Cu3 Ni5 Sn4 Zr4 (#215)
functional: PET-OMat-S (machine-learned potential)
volume per atom: 16.0 Å³ per atom